First-principles data

Formula & Space group & Case & Functional & Formation energy [eV] \\
\hline
YRuIn5 & P4/mmm & neutral Y vacancy, 28-atom cell, from the pure elements & PET-OMat-S (machine-learned potential) & 2.33 \\